{"formula": "CaHf2S4", "sg": "C2/m", "xc": "r²SCAN", "formation energy [eV per atom]": -1.90}
{"formula": "NbAgK2O4", "sg": "Amm2, #38", "xc": "DD-r2SCANH with spin-orbit coupling", "theoretical band gap [eV]": 4.09}